Computed values

AsGa8La16N23 [No. 3] was studied in r2SCAN+rVV10, where its ΔE_f equals -1.28 eV/atom. Within r2SCAN, Ba2Pt8Rb [No. 160] is found to have a ΔE_f of -0.52 eV/atom.